First-principles data

Crystal	Space group	System	Functional	Remark	Result
Sr2HfSnO6	P4/m	+2% biaxial strain in the (001) plane	DFT-LDA	-	energy relative to the unstrained cell 10.12 meV/atom; mean in-plane stress, positive in tension 6.015 GPa
orthorhombic tridymite (silica)	C222₁	+2% uniaxial strain along [001], other dimensions held	non-SCC DFTB (tight binding)	-	energy relative to the unstrained cell 0.971 meV/atom; uniaxial stress, positive in tension 1.089 GPa
Ti₅Ge₃	P6₃/mcm	+3% uniaxial strain along [0001]	SevenNet-0 (machine-learned potential)	-	energy relative to the unstrained cell 6.244 meV/atom; uniaxial stress, positive in tension 4.090 GPa
WRe	Cmmm	+2% biaxial strain in the (100) plane, other dimensions held	SevenNet-l3i5 (machine-learned potential)	-	energy relative to the unstrained cell 25.71 meV/atom; mean in-plane stress, positive in tension 12.55 GPa
HfV₂TiSi₈	Cm	+1% biaxial strain in the (001) plane, other dimensions held	MACE-MPA-0 (machine-learned potential)	-	energy relative to the unstrained cell 2.467 meV/atom; mean in-plane stress, positive in tension 2.714 GPa
ScInGa₂O₆	R3	+2.4% biaxial strain in the (0001) plane, other dimensions held	SevenNet-l3i5 (machine-learned potential)	-	energy relative to the unstrained cell 17.42 meV/atom; mean in-plane stress, positive in tension 9.749 GPa
SnGeSi₂O₈	Immm	+3% shear strain between [001] and [100]	rigid-ion Morse (force field)	-	energy relative to the unstrained cell -4.757 meV/atom; shear stress -0.934 GPa
perovskite yttrium chromite	-	+3.6% shear strain between [100] and [001]	MACE-MPA-0 (machine-learned potential)	not the ground state	energy relative to the unstrained cell 4.558 meV/atom; shear stress 3.529 GPa
zinc-blende ZnS	-	+4.5% shear strain between [110] and [001]	MACE-MPA-0 (machine-learned potential)	-	energy relative to the unstrained cell 5.998 meV/atom; shear stress 2.118 GPa
InGaP₂	P3m1	-1.6% uniaxial strain along [0001]	GFN1-xTB (tight binding)	-	energy relative to the unstrained cell 2.428 meV/atom; uniaxial stress, positive in tension -2.043 GPa
cesium silver antimony iodide	P4/mmm	-1.5% uniaxial strain along [110]	GGA-PBE	-	energy relative to the unstrained cell 0.604 meV/atom; uniaxial stress, positive in tension -0.283 GPa
SnSiO₄	Cmmm	+1.6% biaxial strain in the (001) plane	PET-OMAD-S (machine-learned potential)	-	energy relative to the unstrained cell 6.252 meV/atom; mean in-plane stress, positive in tension 6.093 GPa
VTaC₂	R3̄m	+0.75% uniaxial strain along [0001]	PET-OMat-S (machine-learned potential)	-	energy relative to the unstrained cell 0.716 meV/atom; uniaxial stress, positive in tension 2.968 GPa
GaAlP2	Pmn21	+3% biaxial strain in the (001) plane	PET-OMAD-S+D3(BJ) (machine-learned potential)	-	energy relative to the unstrained cell 12.62 meV/atom; mean in-plane stress, positive in tension 3.325 GPa
BaCaGa₄O₈	Imm2	-1% biaxial strain in the (001) plane	GGA-PBEsol	-	energy relative to the unstrained cell 1.634 meV/atom; mean in-plane stress, positive in tension -1.700 GPa
MgZnO2	Pmc21	+3% uniaxial strain along [100]	rigid-ion Morse (force field)	-	energy relative to the unstrained cell 2.674 meV/atom; uniaxial stress, positive in tension 2.333 GPa
NaCuO	I4/mmm	-3.6% biaxial strain in the (001) plane	GGA-PBE	-	energy relative to the unstrained cell 18.05 meV/atom
ilmenite-type manganese metastannate	-	-3% biaxial strain in the (0001) plane	rigid-ion Morse (force field)	-	energy relative to the unstrained cell 21.82 meV/atom; mean in-plane stress, positive in tension -9.857 GPa
Ni₂₀B₆Sn₃	Fm3̄m	-1.5% uniaxial strain along [111]	PET-OMat-S (machine-learned potential)	-	energy relative to the unstrained cell 1.600 meV/atom; uniaxial stress, positive in tension -3.288 GPa
Nb₂WTiO₈	Pm	-0.8% biaxial strain in the (001) plane	GGA-PBE	doubtful	energy relative to the unstrained cell 1.422 meV/atom
MnFeCo₂	P2/m	+3% uniaxial strain along [100], other dimensions held	MEAM (force field)	-	energy relative to the unstrained cell 10.31 meV/atom; uniaxial stress, positive in tension 9.260 GPa
MgZn₃O₄	Amm2	-2.4% uniaxial strain along [010], other dimensions held	vdW-DF-cx	-	energy relative to the unstrained cell 4.609 meV/atom; uniaxial stress, positive in tension -5.096 GPa
HfGe₂Si₃N₈	C2	-2% biaxial strain in the (001) plane	MACE-MPA-0 (machine-learned potential)	-	energy relative to the unstrained cell 10.08 meV/atom; mean in-plane stress, positive in tension -7.577 GPa
Ti3Cr2N5	C2/m	-0.8% biaxial strain in the (010) plane	MACE-MPA-0 (machine-learned potential)	-	energy relative to the unstrained cell 1.859 meV/atom; mean in-plane stress, positive in tension -4.275 GPa
InGa₅AlSb₇	R3m	+2.4% biaxial strain in the (10-10) plane, other dimensions held	GGA-PBE	-	energy relative to the unstrained cell 10.79 meV/atom; mean in-plane stress, positive in tension 2.289 GPa
W3MoSi8	C2/m	+1.5% biaxial strain in the (001) plane	MACE-MPA-0 (machine-learned potential)	-	energy relative to the unstrained cell 11.06 meV/atom; mean in-plane stress, positive in tension 8.519 GPa
TiWRu₃Ni₃	Pmm2	+4.5% biaxial strain in the (100) plane	PET-OMat-S (machine-learned potential)	-	energy relative to the unstrained cell 36.36 meV/atom; mean in-plane stress, positive in tension 8.863 GPa
Ba₂ScNbO₆	P4/mmm	-0.5% uniaxial strain along [110]	GGA-PBE	-	energy relative to the unstrained cell 0.295 meV/atom; uniaxial stress, positive in tension -1.197 GPa
In₄Ga₂P₃As₃	Cm	-1.5% biaxial strain in the (001) plane	GGA-PBEsol	-	energy relative to the unstrained cell 5.106 meV/atom; mean in-plane stress, positive in tension -2.084 GPa
baddeleyite-type titanium dioxide	-	+1.6% biaxial strain in the (001) plane	GGA-PBEsol	-	energy relative to the unstrained cell 5.677 meV/atom; mean in-plane stress, positive in tension 6.104 GPa
Bi₂RuFeO₆	R3	+3% biaxial strain in the (0001) plane	PET-OMat-S (machine-learned potential)	-	energy relative to the unstrained cell 15.42 meV/atom; mean in-plane stress, positive in tension 6.346 GPa
hcp copper	-	+1.2% biaxial strain in the (11-20) plane	PET-OMat-S (machine-learned potential)	-	energy relative to the unstrained cell 2.287 meV/atom; mean in-plane stress, positive in tension 2.599 GPa